Calculated properties

crystal & space group & case & theory & near-Fermi-level density of states (DOS, window half-width ≈ 0.4 eV) [states/eV per atom] \\
\hline
La$_{8}$SnSb$_{3}$Te$_{4}$ & R$\bar{3}$m, #166 & $\mathrm{Vac_{Te}}$[0] (site 1 of 2), supercell size: 32 atoms & r2SCAN+D3(BJ)-ATM & 0.482 \\